{"formula": "CuSSe", "sg": "Pca2_1", "case": "+1% biaxial strain in the (001) plane", "xc": "WC", "density of electronic states g(E) within roughly 0.4 eV on either side of the Fermi level [states/eV per atom]": 0.571, "strain-induced change in total energy [meV per atom]": 1.627, "average in-plane stress (tensile positive) [GPa]": 1.464}
{"formula": "TiIr3O8", "sg": "Cmmm", "case": "+2% uniaxial strain along [001]", "xc": "PBE", "density of electronic states g(E) within roughly 0.4 eV on either side of the Fermi level [states/eV per atom]": 0.417, "strain-induced change in total energy [meV per atom]": 4.826, "uniaxial stress (tension positive) [GPa]": 7.318}
{"formula": "LiNiGa", "sg": "P-62m", "xc": "MS2", "density of electronic states g(E) within roughly 0.2 eV on either side of the Fermi level [states/eV per atom]": 0.354}
{"formula": "CsCl-type CoSi", "sg": "Pm-3m", "case": "+3.6% biaxial strain in the (111) plane", "xc": "PBEsol", "V/N [Å^3/atom]": 10.9}
{"formula": "BaPd2", "sg": "Fd-3m", "case": "on the lattice of CaPd2", "xc": "PBEsol", "mean NN distance [Å]": 2.844, "mean distance d_avg of the 16 nearest atoms from the Ba site [Å]": 3.189}
{"formula": "AsNbP3W", "sg": "Cm", "case": "+1.2% biaxial strain in the (001) plane", "xc": "PBEsol", "a-axis lattice constant [Å]": 8.896, "b lattice parameter [Å]": 3.260, "c [Å]": 7.509, "crystal density [g cm⁻³]": 7.819, "mean NN distance [Å]": 2.453, "shortest As–X distance (X in the first shell) [Å]": 2.589}
{"formula": "MoW3S8", "case": "sheet", "xc": "PBE", "ionization potential (IP) [eV]": 5.65}
{"formula": "W2Se3Te", "sg": "P3m1", "case": "+3% biaxial strain in the (0001) plane", "xc": "r2SCAN+rVV10", "computed lowest direct band-gap energy E_dir [eV]": 0.839}
{"formula": "Ta2O5 (tantalum(V) oxide)", "sg": "Cmmm", "case": "+1.5% uniaxial strain along [100]", "xc": "PW91", "remark": "doubtful", "electron band mass [m₀]": 0.40}
{"formula": "SnSiO4", "sg": "P21", "case": "+0.75% shear strain between [001] and [010]", "xc": "PBEsol", "strain-induced change in total energy [meV per atom]": -0.059, "shear stress [GPa]": 0.108}
{"formula": "Al3O6Sc", "sg": "R3", "xc": "PBE0", "computed Eg [eV]": 7.94}
{"formula": "Mo2S3Se", "sg": "P3m1", "case": "-3% uniaxial strain along [0001], other dimensions held", "xc": "PBE+D3(BJ)", "orientationally averaged effective hole mass (harmonic average) [m₀]": 0.641, "strain-induced change in total energy [meV per atom]": 4.428, "uniaxial stress (tension positive) [GPa]": -2.615}